Computed values

## CHCHCHCHCCH(ads) → CHCCHCHCCH(ads) + H(ads) on the Mo(111) surface
RPBE//rev-vdW-DF2 results
barrier height from the adsorbed reactant to the transition state: 0.44 eV

## CH2CF2(ads) → CHCF2(ads) + H(ads) on the Ir(111) surface
optB88-vdW//rev-vdW-DF2 results
remark: the same calculation in rev-vdW-DF2 missed its lab check
barrier height from the adsorbed reactant to the transition state: 0.46 eV
apparent activation energy relative to the gas-phase reactant: -0.99 eV